First-principles data

Formula	Space group	Method	Volume [Å³ per atom]
tetragonal CsAgPo	P4/nmm	PBEsol+D3(BJ)-ATM+SOC	34.0
NaGaSn	P63/mmc	r2SCAN meta-GGA	27.6
trigonal Co2In3	P-3m1	DFT (PBEsol)	17.1
CsRbThPbS4	P2/m	DFT (PBEsol)	30.1
hexagonal Sc3Sn	P63/mmc	HSE06 hybrid DFT	22.9
Bi2OSe2	Cmc21	mBEEF	25.6
orthorhombic HfNbV2C4	Pmm2	rev-vdW-DF2	10.4
tetragonal Mg4ZrAg	P4/mmm	HSE06 hybrid DFT	20.8